Calculated properties

[an estimate of Ce³⁺'s light (r2SCAN+U ΔSCF and a learned potential's force constants)] trigonal AlLaLi2O4 in #152: predicted Stokes shift ΔS of the Ce³⁺ activator = 0.36 eV, estimated FWHM of each of the two Ce³⁺ emission bands at room temperature = 254 meV
[r2SCAN] orthorhombic InSi2Tb6 (101) surface in #71: γ_surf = 1.14 J m⁻²
[r2SCAN] orthorhombic BaCu4KNaO8 in #59: calculated density = 4.16 g/cc, energy above the convex hull of competing phases = 31 meV atom⁻¹, crystal binding energy relative to isolated atoms = 4.08 eV/atom
[the study of doping limits (r2SCAN, against HSE06's band edges)] tetragonal Ba2S2Se2Zr in #139: VBM-referenced Fermi energy at the hole-doping limit = 0.23 eV, n-type Fermi-level pinning position below the conduction band edge = -1.34 eV
[r2SCAN+U] trigonal Ni6O9Sc2 in #162: largest site-resolved magnetic moment = 1.66 Bohr magnetons, magnetisation μ0M = 0.00 T, energy of the lowest non-ferromagnetic order relative to the ferromagnetic state = -54 meV per magnetic atom
[r2SCAN] rhombohedral NaScSe2 in #166: magnetic moment per atom = 0.00 μB per atom
[HSE06] rhombohedral Cu3SeTe3V in #160: calculated band gap = 0.00 eV
[r2SCAN] orthorhombic BC16Ga15V48 in #38, nonmagnetic calculation: enthalpy of formation = -0.49 eV/atom
[r2SCAN] tetragonal InNi5Te2 in #139: incompressibility = 33 GPa
[r2SCAN] triclinic Ir4KO24Sr7Ta4 in #2, neutral vacancy on the O sublattice, O-rich: formation enthalpy = 4.29 eV
[r2SCAN] triclinic lithium pentafluorooxotellurate(VI) in #2: average volume per atom = 14.3 Å^3/atom
[r2SCAN+rVV10] CsC6 in R-3m, (0001) surface: γ_surf = 0.32 J m⁻²